{"formula": "BaGa4Zn3", "sg": "P4/mmm", "xc": "DFT (PBEsol)", "bulk resistivity at room temperature [uOhm cm]": 25}
{"formula": "W3Cu2Al3", "sg": "#156", "xc": "DFT (PBEsol)", "bulk resistivity at room temperature [uOhm cm]": 87}
{"formula": "TiCoSi", "sg": "#189", "xc": "DFT (PBEsol)", "bulk resistivity at room temperature [uOhm cm]": 98}
{"formula": "HfRh2Zn", "sg": "Fm-3m", "xc": "DFT (r2SCAN)", "bulk resistivity at room temperature [uOhm cm]": 14}
{"formula": "Rh4TiAl5", "sg": "#123", "xc": "DFT (r2SCAN)", "bulk resistivity at room temperature [uOhm cm]": 16}
{"formula": "Zr3MoRh2", "sg": "P4/mmm", "xc": "DFT (PBEsol)", "bulk resistivity at room temperature [uOhm cm]": 25}
{"formula": "Heusler YAg2In", "xc": "DFT (PBEsol)", "bulk resistivity at room temperature [uOhm cm]": 20}
{"formula": "SrGa2H2", "sg": "#164", "xc": "DFT (PBEsol)", "remark": "doubtful", "bulk resistivity at room temperature [uOhm cm]": 32}
{"formula": "Ti3Mo3SnGe", "sg": "#146", "xc": "DFT (r2SCAN)", "remark": "doubtful", "bulk resistivity at room temperature [uOhm cm]": 217}
{"formula": "Hf4AsSnN2", "sg": "#187", "case": "constrained to the Hf4AuSnN2 lattice", "xc": "DFT (r2SCAN)", "bulk resistivity at room temperature [uOhm cm]": 32}
{"formula": "Ag3Al", "sg": "#221", "case": "constrained to the Ag3In lattice", "xc": "DFT (PBEsol)", "bulk resistivity at room temperature [uOhm cm]": 9, "expt.": "unstrained Ag3Al (P4332): resistivity 36.4 μΩ cm (298 K)"}
{"formula": "TiPtCu2", "sg": "#139", "xc": "DFT (PBEsol)", "bulk resistivity at room temperature [uOhm cm]": 40}
{"formula": "Au5In", "sg": "#187", "xc": "DFT (PBEsol)", "bulk resistivity at room temperature [uOhm cm]": 7}
{"formula": "Ti2Al", "sg": "Cmcm", "xc": "DFT (PBEsol)", "bulk resistivity at room temperature [uOhm cm]": 60}
{"formula": "ScMo5", "sg": "#123", "xc": "DFT (r2SCAN)", "bulk resistivity at room temperature [uOhm cm]": 14}
{"formula": "V2PdN", "sg": "#194", "case": "constrained to the Ti2PdN lattice", "xc": "DFT (r2SCAN)", "bulk resistivity at room temperature [uOhm cm]": 28}
{"formula": "PtAuCuZn", "sg": "#47", "xc": "DFT (r2SCAN)", "bulk resistivity at room temperature [uOhm cm]": 5}
{"formula": "LaCuNiGe2", "sg": "#119", "case": "constrained to the LaCuAuGe2 lattice", "xc": "DFT (PBEsol)", "bulk resistivity at room temperature [uOhm cm]": 25}
{"formula": "ZnZrRuRh", "sg": "#216", "xc": "DFT (r2SCAN)", "bulk resistivity at room temperature [uOhm cm]": 16}
{"formula": "HfTaAl2", "sg": "#65", "xc": "DFT (PBEsol)", "bulk resistivity at room temperature [uOhm cm]": 20}
{"formula": "La3ZnAl3Si2", "sg": "#189", "xc": "DFT (r2SCAN)", "bulk resistivity at room temperature [uOhm cm]": 96}
{"formula": "ScIr2In", "sg": "#225", "case": "constrained to the ScNi2In lattice", "xc": "DFT (r2SCAN)", "bulk resistivity at room temperature [uOhm cm]": 6}
{"formula": "BaSrCu2Zn2", "sg": "P-3m1", "xc": "DFT (PBEsol)", "bulk resistivity at room temperature [uOhm cm]": 18}
{"formula": "NbTiB4", "sg": "#191", "case": "constrained to the ZrTiB4 lattice", "xc": "DFT (r2SCAN)", "bulk resistivity at room temperature [uOhm cm]": 8}